Calculated properties

Task: estimate the r2SCAN+rVV10 result for CuAg$_2$TlTe$_2$ [C2/m, No. 12].
Answer: E$_{form}$ -0.1 eV/atom